Computed values

1. Se4Te4VW3 (space group Pmm2, No. 25): rev-vdW-DF2 density of states within about 0.4 eV of the Fermi energy 0.320 states/eV per atom
2. AuCu2NiSn8 (space group I4/mmm, No. 139): r²SCAN+rVV10 density of states within about 0.4 eV of the Fermi energy 0.407 states/eV per atom
3. COY2 (space group R-3m, No. 166): BLYP (remark: doubtful: the average over energy may be far from the value at the Fermi level itself, and can even change the other way) density of states within about 0.4 eV of the Fermi energy 0.230 states/eV per atom
4. C2SiTi2W (space group P6_3mc, No. 186): PBEsol density of states within about 0.4 eV of the Fermi energy 0.371 states/eV per atom, isotropic shear modulus μ (Hill approximation) 141.0 GPa, polycrystalline Young's modulus (Hill) 351.0 GPa, c11 377.9 GPa, c12 119.2 GPa, c13 174.7 GPa
5. Cu4LaLuNi6 (space group P6/mmm, No. 191): LDA density of states within about 0.4 eV of the Fermi energy 0.764 states/eV per atom
6. TaW5 (space group P-1): rMS-RPBEl density of states within about 0.4 eV of the Fermi energy 0.381 states/eV per atom
7. B2Ga (space group P6/mmm, No. 191): WC density of states within about 0.4 eV of the Fermi energy 0.170 states/eV per atom
8. TiRhAg2Al8 (space group P422), on the lattice of TiRhCu2Al8: r2SCAN density of states within about 0.4 eV of the Fermi energy 0.428 states/eV per atom
9. AsBa2La2P (space group Imma, No. 74): r2SCAN density of states within about 0.4 eV of the Fermi energy 0.856 states/eV per atom
10. AsPSe4Y6 (space group C2/m, No. 12): HSE12s density of states within about 0.4 eV of the Fermi energy 0.358 states/eV per atom, ΔH_mix relative to Y3PSe2 (P-3m1) and Y3AsSe2 (P-3m1) 0.460 meV/atom
11. Ba10SrLa (space group I4/mmm): r2SCAN density of states within about 0.4 eV of the Fermi energy 1.432 states/eV per atom, isotropic shear modulus μ (Hill approximation) 6.49 GPa, polycrystalline Young's modulus (Hill) 15.83 GPa, c11 20.69 GPa, c12 1.20 GPa, c13 7.20 GPa
12. AuCaSb (space group F-43m, No. 216): PBEsol density of states within about 0.4 eV of the Fermi energy 0.106 states/eV per atom, highest Γ-point phonon frequency of the simulation cell 207.7 cm⁻¹
13. ZrNbAl2Ga2 (space group Imm2): r2SCAN density of states within about 0.4 eV of the Fermi energy 0.360 states/eV per atom, highest Γ-point phonon frequency of the simulation cell 472.3 cm⁻¹, ΔH_mix relative to ZrNbAl4 (F-43m) and ZrNbGa4 (F-43m) -35.35 meV/atom
14. CoNiPt2 (space group P-1, No. 2): vdW-DF-cx density of states within about 0.4 eV of the Fermi energy 1.291 states/eV per atom, spin polarization near E_F -57.95 %, highest spin moment of any atom 1.855 Bohr magnetons
15. Ni5Sn (space group Cmmm, No. 65): r2SCAN density of states within about 0.4 eV of the Fermi energy 0.941 states/eV per atom, spin polarization near E_F -53.63 %, highest Γ-point phonon frequency of the simulation cell 281.5 cm⁻¹, highest spin moment of any atom 0.532 Bohr magnetons
16. Hf3Se6SnTe2 (space group P2/m, No. 10): r²SCAN+D3(BJ) density of states within about 0.4 eV of the Fermi energy 0.149 states/eV per atom